## SiO₂(101) surface (α-cristobalite) bearing 4.9 OH/nm² as single silanols, reaction O-MoCl4* + HCOOH → O-MoCl3(O2CH)* + HCl (co-reactant's ligand exchange; following O-H* + MoCl5 → O-MoCl4* + HCl; the grafted Mo is bonded to one O of the surface), A = 1.63 nm² per surface cell
r2SCAN+rVV10 results
length of the newly formed Mo-O bond in the product: 2.09 Å